Calculated properties

| compound | space group | system | theory | result | measured |
|---|---|---|---|---|---|
| B1 scandium nitride | - | gadolinium substituting for scandium, site fraction 1/16 | PBE | lattice constant a 4.551 Å; mean dopant-site bond length (CN = 6) 2.348 Å; volume change per atom 2.250 % | - |
| wurtzite zinc sulfide | - | - | PBE | lattice constant a 3.846 Å; c-axis lattice parameter 6.307 Å; density 4.006 g/cm³; nearest-neighbor distance averaged over all atoms 2.357 Å; mean Zn–neighbor distance (4 nearest neighbors) 2.358 Å | a = 3.822, c = 6.259 Å (hexagonal), density = 4.09 g/cm³ (wurtzite 2H, X-ray density) |
| PtAuSn4 | R-3m | Ga substituting for Sn (10-fold site), 1 in 16 | PBE | lattice constant a 4.679 Å; c-axis lattice parameter 23.14 Å; mean dopant-site bond length (CN = 10) 3.059 Å; volume change per atom -1.453 % | - |
| SnBi intermetallic | #119 | - | PBE | lattice constant a 6.203 Å; c-axis lattice parameter 3.290 Å; density 8.595 g/cm³; nearest-neighbor distance averaged over all atoms 3.209 Å; shortest nearest-neighbor distance 3.209 Å | - |
| SnSi₂CGe₂ | #44 | - | PBE | lattice constant a 3.840 Å; unit-cell parameter b 11.32 Å; c-axis lattice parameter 5.426 Å; density 4.675 g/cm³; nearest-neighbor distance averaged over all atoms 2.136 Å; shortest nearest-neighbor distance 1.898 Å | - |
| ordered Cs₀.₇₅Rb₀.₂₅Br₀.₅I₀.₅ | #166 | selenium substituting for iodine, site fraction 1/8 | PBEsol | lattice constant a 5.127 Å; c-axis lattice parameter 51.25 Å; mean dopant-site bond length (CN = 6) 3.688 Å; volume change per atom -0.929 % | - |
| zirconium zinc phosphide ZrZnP | #157 | arsenic substituting for phosphorus (next to 3 Zn and 6 Zr), site fraction 1/9 | PBE | lattice constant a 6.751 Å; c-axis lattice parameter 3.728 Å; mean dopant-site bond length (CN = 9) 2.760 Å; volume change per atom 1.130 % | - |
| GeSb₂Se₂Te₂ | #160 | bismuth substituting for tellurium (next to 3 Sb), site fraction 1/8 | rev-vdW-DF2 | lattice constant a 4.152 Å; c-axis lattice parameter 39.91 Å; mean dopant-site bond length (CN = 3) 3.010 Å; volume change per atom -0.547 % | - |